ordered Sn<sub>0.75</sub>Si<sub>0.25</sub>O<sub>2</sub> (#47), ordered Pmmm structure with 0% unlike-atom pairs; LDA (remark: doubtful: it includes the strain energy of another functional's geometry); ΔE vs. Immm order: 55.14 meV/atom
Na3F2Cl (C2/c); GGA-PBE (remark: doubtful: it includes the strain energy of another functional's geometry); ΔE vs. Immm order: -1.596 meV/atom
Sn3GeO8 (Cmmm); BLYP+D3 (remark: doubtful: it includes the strain energy of another functional's geometry); ΔE vs. Immm order: -3.591 meV/atom
Hf3TiO8 (Pmmm); GGA-PBE (remark: doubtful: it includes the strain energy of another functional's geometry); ΔE vs. Immm order: 13.27 meV/atom
GeSi3O8 (Cmmm); revPBE (remark: doubtful: it includes the strain energy of another functional's geometry); ΔE vs. Immm order: -3.196 meV/atom